Calculations on a Σ3(111) grain boundary in Mo with O in hole 1 with r2SCAN (VASP, on a learned potential's structure, cutoff ev: 450, mesh ang: 32, semicore: True) yield a segregation energy normalised per defect of -2.48 eV.

With r2SCAN (VASP, relaxed, k points: 4), we obtain for C in a film-side void at the a-Ti0.50Si0.50/Si interface (sample 4, site 2, neighbors: 1 Ti) a segregation energy relative to the bulk of -1.12 eV, a change in n-type Schottky barrier height of 0.194 eV and a dopant-induced volume change of 12.4 Å3.

Calculations on a Σ3(112) tungsten grain boundary modeled in a 2-fold supercell with an interstitial carbon impurity at site 1 with HSE06 (our DFT code, on a learned potential's structure, mesh ang: 24) yield a segregation energy normalised per defect of -1.85 eV.

With r²SCAN, we obtain for the W Σ11(332) GB with F substituted at its most open site and H at its most compressed site a segregation energy normalised per defect of -1.23 eV and a grain boundary excess volume of 1.36 Å.

Calculations on F hopping along Si²⁺-O-Si³⁺ at a Si(110)/SiO2 interface, model C (across 8: Si-O-Si 135°) with charge -1 with HSE06 (CP2K, on a learned potential's structure) yield a migration barrier E_m of 1.51 eV.

Calculations on a (21-30) grain boundary in ruthenium doped interstitially with oxygen at position 2 with LDA (CP2K, on a learned potential's structure) yield a grain boundary specific resistivity of 0.767 fΩ m².

With r2SCAN (CP2K, on a learned potential's structure, mesh ang: 28, transmission mesh ang: 130), we obtain for a Σ3(111) grain boundary in Ir with C in hole 1, in a 2-fold cell a grain boundary specific resistivity of 0.52 fΩ m².

With r2SCAN (VASP, unrelaxed, k points: 2, spin orbit: False), we obtain for the Sn-for-Si substitution at plane 3, site 1 (4-fold coordinated by Si) in a-Mo0.33Si0.67-on-Si contact sample 2 a segregation energy relative to the bulk of 0.13 eV and a change in n-type Schottky barrier height of -0.006 eV.

Calculations on a Σ7(123) grain boundary in Mo with LDA (SIESTA, on a learned potential's structure, single-ζ) yield a grain boundary specific resistivity of 0.743 fΩ m².

Calculations on oxygen on a monolayer of Ru on Re(0001), after 14 L of O2 at 200 K with r2SCAN (VASP) yield an E_ads of the last O atoms of -2.40 eV and an integral adsorption energy per O atom of -2.68 eV.

Calculations on oxygen on a monolayer of Pt on Ir(111), after 100 L of O2 at 300 K with the mean of r2SCAN and BEEF-vdW yield an E_ads of the last O atoms of -0.64 eV and an integral adsorption energy per O atom of -0.57 eV.

With HSE, we obtain for Si hopping along O-Si⁴⁺-O at a Si(110)/SiO2 interface, model C (around 1: Si-O-Si 123° and 144°) at +3.2% strain an E_form vs. the atom in crystalline Si of 3.39 eV, a site energy difference (final site minus initial site) of -0.890 eV and a migration barrier E_m of 0.15 eV.